DFT results

With dielectric-dependent range-separated hybrid r2SCAN, we obtain for N<sub>2</sub> substituting for S in freestanding monolayer 2H-WS<sub>2</sub> (remark: the same atoms are lower as another defect; such values missed their lab check) a transition level above valence band (+1/0) of 0.42 eV, a transition level below conduction band (+1/0) of 2.51 eV, a transition level relative to the vacuum level (+1/0) of -6.01 eV, a transition level above valence band (0/-1) of 2.71 eV, a transition level below conduction band (0/-1) of 0.21 eV and a transition level relative to the vacuum level (0/-1) of -3.72 eV.

Calculations on interstitial nitrogen in rhombohedral YOF (R-3m) with DFT-HSE06 (remark: a lower state may be missing; the host's gap may be too narrow; this method missed its lab check) yield a transition level above valence band (+2/+1) of 2.11 eV, a transition level below conduction band (+2/+1) of 4.52 eV, a transition level above valence band (+1/-1) of 2.88 eV and a transition level below conduction band (+1/-1) of 3.75 eV.

Calculations on interstitial Cu in HfO2 (Pca21) with G₀W₀@r2SCAN + r2SCAN relaxation energies (remark: a lower state may be missing; less sure for a partly filled d or f shell; the carriers may be the host's own; a charge may not be stable; the host's gap may be too narrow; not converged with the cell's size; not checked against measurements) yield a transition level above valence band (+3/+2) of 0.57 eV.

With DFT-HSE06, we obtain for NO substituting for Se in freestanding monolayer 2H-WSe<sub>2</sub> (remark: such values missed their lab check) a transition level above valence band (0/-1) of 1.16 eV, a transition level below conduction band (0/-1) of 0.91 eV and a transition level relative to the vacuum level (0/-1) of -4.31 eV.